Simulation summary

germanium-III, (001) surface plane, 10.5 Å film with H-terminated surfaces by GGA-PBEsol -> E_surf with the bulk solid and H₂ molecules as reference states 0.509 J m⁻²
zinc-blende SiGe, (110) surface plane, 9.8 Å film with H-terminated surfaces by MACE-MPA-0 (machine-learned potential) -> E_surf with the bulk solid and H₂ molecules as reference states 0.153 J m⁻²
wurtzite silicon carbide, (101̄0) surface plane, 10.7 Å film with H-terminated surfaces by GGA-PBEsol -> E_surf with the bulk solid and H₂ molecules as reference states -0.014 J m⁻²